First-principles data

| Crystal | Symmetry | Case | Theory | Remark | Highest optical phonon frequency at Γ [1/cm] |
|---|---|---|---|---|---|
| LaRhP | I41md | - | DFT-r2SCAN | without LO-TO splitting | 316 |
| Hf4PtPd | P4/mmm | - | PET-MAD-S 1.6 (machine-learned potential) | without LO-TO splitting | 165 |
| RhZn | Pm-3m | - | PET-MAD-S 1.6 (machine-learned potential) | without LO-TO splitting | 220 |
| CsCl-type MnPd | - | +2% biaxial strain in the (110) plane, other dimensions held | DFT-r2SCAN | not the ground state; without LO-TO splitting | 194 |
| TaCu | Pnma | - | PET-OMat-S (machine-learned potential) | without LO-TO splitting | 218 |
| Ag2PbO2 | C2/c | -1.2% biaxial strain in the (010) plane | DFT-r2SCAN | without LO-TO splitting | 494 |
| WPt | Pmma | - | EAM (force field) | without LO-TO splitting | 150 |
| RbNaZnS2 | C2/c | - | DFT-r2SCAN | without LO-TO splitting | 327 |
| MgPb3Sn2Te6 | C2/m | - | PET-OMAD-S (machine-learned potential) | without LO-TO splitting | 170 |
| Pb3SnSe4 | R-3m | -3% biaxial strain in the (0001) plane | CHGNet 0.3.0 (machine-learned potential) | without LO-TO splitting | 111 |
| SrAu5 | F-43m | - | DFT-HSE06 | without LO-TO splitting | 196 |
| CuMoO4-III | P-1 | - | DFT-r2SCAN | not the ground state; without LO-TO splitting | 875 |
| KLiTe | Pnma | - | DFT-PBEsol | without LO-TO splitting | 299 |
| Ta3ZrW2 | P4/mmm | +3% uniaxial strain along [001] | DFT-PBEsol | without LO-TO splitting | 183 |
| CoIrGe2 | Pmn21 | +2% uniaxial strain along [010] | DFT-PBEsol | without LO-TO splitting | 289 |
| NbRh | P4/mmm | +3.6% shear strain between [100] and [001] | vdW-DF-cx | without LO-TO splitting | 224 |